First-principles data

orthorhombic BiI<sub>2</sub>F [Immm]
functional: r²SCAN with spin–orbit coupling
SOC-induced valence-band spin splitting: 0.00 meV
valence-band linear Rashba/Dresselhaus spin-splitting coefficient: 0.00 eV Å
conduction-band spin splitting: 0.00 meV
SOC-induced spin-splitting parameter α (conduction band): 0.00 eV Å

monoclinic C<sub>11</sub>H<sub>7</sub>Cl<sub>2</sub>NS [P2<sub>1</sub>]
functional: r²SCAN with spin–orbit coupling
SOC-induced valence-band spin splitting: 1 meV
conduction-band spin splitting: 0.00 meV

K2VO2F3 [Pnma]
functional: r²SCAN with spin–orbit coupling
SOC-induced valence-band spin splitting: 0.00 meV
valence-band linear Rashba/Dresselhaus spin-splitting coefficient: 0.00 eV Å
conduction-band spin splitting: 0.00 meV
SOC-induced spin-splitting parameter α (conduction band): 0.00 eV Å

monoclinic C<sub>8</sub>H<sub>17</sub>N<sub>3</sub>O<sub>4</sub> [P2<sub>1</sub>]
functional: r²SCAN with spin–orbit coupling
SOC-induced valence-band spin splitting: 0.00 meV
conduction-band spin splitting: 0.00 meV

monoclinic Ga<sub>4</sub>Sc<sub>2</sub>Ba<sub>6</sub>O<sub>15</sub> [P2/c]
functional: r²SCAN with spin–orbit coupling
SOC-induced valence-band spin splitting: 0.00 meV
valence-band linear Rashba/Dresselhaus spin-splitting coefficient: 0.00 eV Å
conduction-band spin splitting: 0.00 meV
SOC-induced spin-splitting parameter α (conduction band): 0.00 eV Å

Ca2LaSbO6 [P21/c]
functional: r²SCAN with spin–orbit coupling
SOC-induced valence-band spin splitting: 0.00 meV
valence-band linear Rashba/Dresselhaus spin-splitting coefficient: 0.00 eV Å
conduction-band spin splitting: 0.00 meV
SOC-induced spin-splitting parameter α (conduction band): 0.00 eV Å

rhombohedral AcIn<sub>2</sub>RbCl<sub>6</sub> [R3]
functional: r²SCAN with spin–orbit coupling
SOC-induced valence-band spin splitting: 6 meV
conduction-band spin splitting: 65 meV
SOC-induced spin-splitting parameter α (conduction band): 0.34 eV Å

monoclinic NbCuBi<sub>2</sub>O<sub>6</sub> [P2<sub>1</sub>/c]
functional: r²SCAN with spin–orbit coupling
SOC-induced valence-band spin splitting: 0.00 meV
valence-band linear Rashba/Dresselhaus spin-splitting coefficient: 0.00 eV Å
conduction-band spin splitting: 0.00 meV
SOC-induced spin-splitting parameter α (conduction band): 0.00 eV Å

orthorhombic VBa<sub>2</sub>N<sub>3</sub> [Cmce]
functional: r²SCAN with spin–orbit coupling
SOC-induced valence-band spin splitting: 0.00 meV
valence-band linear Rashba/Dresselhaus spin-splitting coefficient: 0.00 eV Å
conduction-band spin splitting: 0.00 meV
SOC-induced spin-splitting parameter α (conduction band): 0.00 eV Å

LiBaAlAs2 [C2/m]
functional: r²SCAN with spin–orbit coupling
SOC-induced valence-band spin splitting: 0.00 meV
valence-band linear Rashba/Dresselhaus spin-splitting coefficient: 0.00 eV Å
conduction-band spin splitting: 0.00 meV
SOC-induced spin-splitting parameter α (conduction band): 0.00 eV Å

orthorhombic LuSeAt [Pmmn]
functional: r²SCAN with spin–orbit coupling
SOC-induced valence-band spin splitting: 0.00 meV
valence-band linear Rashba/Dresselhaus spin-splitting coefficient: 0.00 eV Å
conduction-band spin splitting: 0.00 meV
SOC-induced spin-splitting parameter α (conduction band): 0.00 eV Å

monoclinic Li<sub>2</sub>SO<sub>4</sub>·H<sub>2</sub>O [P2<sub>1</sub>]
functional: r²SCAN with spin–orbit coupling
SOC-induced valence-band spin splitting: 0.00 meV
conduction-band spin splitting: 0.00 meV

trigonal Na<sub>2</sub>N<sub>2</sub>H<sub>18</sub>B<sub>12</sub> [P-3m1]
functional: r²SCAN with spin–orbit coupling
SOC-induced valence-band spin splitting: 0.00 meV
valence-band linear Rashba/Dresselhaus spin-splitting coefficient: 0.00 eV Å
conduction-band spin splitting: 0.00 meV
SOC-induced spin-splitting parameter α (conduction band): 0.00 eV Å

triclinic NH<sub>4</sub>BeCl<sub>3</sub> [P1]
functional: r²SCAN with spin–orbit coupling
SOC-induced valence-band spin splitting: 1 meV
conduction-band spin splitting: 0.00 meV

monoclinic InCaLiN<sub>2</sub> [P2<sub>1</sub>/c]
functional: r²SCAN with spin–orbit coupling
SOC-induced valence-band spin splitting: 0.00 meV
valence-band linear Rashba/Dresselhaus spin-splitting coefficient: 0.00 eV Å
conduction-band spin splitting: 0.00 meV
SOC-induced spin-splitting parameter α (conduction band): 0.00 eV Å

monoclinic CuSrKH<sub>4</sub> [P2<sub>1</sub>/m]
functional: r²SCAN with spin–orbit coupling
SOC-induced valence-band spin splitting: 0.00 meV
valence-band linear Rashba/Dresselhaus spin-splitting coefficient: 0.00 eV Å
conduction-band spin splitting: 0.00 meV
SOC-induced spin-splitting parameter α (conduction band): 0.00 eV Å

α-sodium disulfide [P-62m]
functional: r²SCAN with spin–orbit coupling
SOC-induced valence-band spin splitting: 0.00 meV
conduction-band spin splitting: 0.00 meV

triclinic C<sub>24</sub>H<sub>36</sub>N<sub>2</sub>O<sub>6</sub>S<sub>2</sub> [P-1]
functional: r²SCAN with spin–orbit coupling
SOC-induced valence-band spin splitting: 0.00 meV
valence-band linear Rashba/Dresselhaus spin-splitting coefficient: 0.00 eV Å
conduction-band spin splitting: 0.00 meV
SOC-induced spin-splitting parameter α (conduction band): 0.00 eV Å

monoclinic Ga<sub>3</sub>AsTeSe<sub>2</sub> [Cm]
functional: r²SCAN with spin–orbit coupling
SOC-induced valence-band spin splitting: 0.00 meV
valence-band linear Rashba/Dresselhaus spin-splitting coefficient: 0.27 eV Å
conduction-band spin splitting: 0.00 meV
SOC-induced spin-splitting parameter α (conduction band): 0.24 eV Å

orthorhombic LiNa<sub>3</sub>F<sub>4</sub> [Cmmm]
functional: r²SCAN with spin–orbit coupling
SOC-induced valence-band spin splitting: 0.00 meV
valence-band linear Rashba/Dresselhaus spin-splitting coefficient: 0.00 eV Å
conduction-band spin splitting: 0.00 meV
SOC-induced spin-splitting parameter α (conduction band): 0.00 eV Å

triclinic C<sub>12</sub>H<sub>14</sub>N<sub>2</sub>O<sub>7</sub>S [P-1]
functional: r²SCAN with spin–orbit coupling
SOC-induced valence-band spin splitting: 0.00 meV
valence-band linear Rashba/Dresselhaus spin-splitting coefficient: 0.00 eV Å
conduction-band spin splitting: 0.00 meV
SOC-induced spin-splitting parameter α (conduction band): 0.00 eV Å

hexagonal CuSrAs [P6<sub>3</sub>/mmc]
functional: r²SCAN with spin–orbit coupling
SOC-induced valence-band spin splitting: 0.00 meV
valence-band linear Rashba/Dresselhaus spin-splitting coefficient: 0.00 eV Å
conduction-band spin splitting: 0.00 meV
SOC-induced spin-splitting parameter α (conduction band): 0.00 eV Å

triclinic C<sub>31</sub>H<sub>41</sub>ClCuN<sub>5</sub>O [P1]
functional: r²SCAN with spin–orbit coupling
SOC-induced valence-band spin splitting: 0.00 meV
conduction-band spin splitting: 0.00 meV

hexagonal Ni<sub>2</sub>SrBaO<sub>6</sub> [P-6m2]
functional: r²SCAN with spin–orbit coupling
SOC-induced valence-band spin splitting: 0.00 meV
conduction-band spin splitting: 2 meV